| Formula | Space group | Functional | Density of electronic states g(E) within roughly 0.2 eV on either side of the Fermi level [states/eV per atom] |
|---|---|---|---|
| In4BiSb2Se | I-42m, No. 121 | HSE06 | 0.231 |